Simulation summary

DFT (PBEsol) run on Pb (space group Fm-3m) finished: compression modulus = 49 GPa; vs lab value: bulk modulus 46 GPa (fcc, 298 K)